Computed values

CaIn2S4 (Cccm), interstitial S; r2SCAN with HSE06 band edges (remark: further charges may be stable); transition level above valence band (+2/0): 0.93 eV; transition level below conduction band (+2/0): 2.18 eV; transition level above valence band (0/-2): 1.82 eV; transition level below conduction band (0/-2): 1.29 eV
Nb₂Ba₄O₉ (P6₃/m, #176), O-site vacancy, Wyckoff position 12i (0.11, 0.36, 0.61); DD-RSH-CAM; transition level above valence band (-1/-2): 6.19 eV; transition level below conduction band (-1/-2): 0.55 eV